DFT results

| Compound | Symmetry | Method | Volume per atom [Å³ per atom] |
|---|---|---|---|
| triclinic Al2MgCa2Si3O12 | P1 | r2SCAN | 10.7 |
| SrY2Se3 | Immm | r²SCAN+rVV10 | 25.4 |
| orthorhombic ordered K0.6Na0.4I | Immm | r²SCAN+rVV10 | 38.9 |
| tetragonal CoZrGe | P4/nmm | r2SCAN | 15.9 |
| monoclinic MnTlSbTe3 | P21/m | r²SCAN+rVV10 | 33.1 |
| Fe4SrP12 skutterudite | - | r2SCAN | 14.1 |
| CoNiSn4 | P4/mmm | r2SCAN | 19.6 |
| monoclinic NiCeLaSe4 | P21/m | r2SCAN | 24.2 |
| Cs2TlGeCl5 | Cmc21 | r²SCAN+rVV10 | 32.6 |
| trigonal Mg2PbRb3F9 | P-3m1 | r2SCAN | 15.7 |
| monoclinic Al11Zn18 | Cm | r2SCAN | 15.8 |
| monoclinic Ti3Hf2As2 | C2/m | r2SCAN | 17.6 |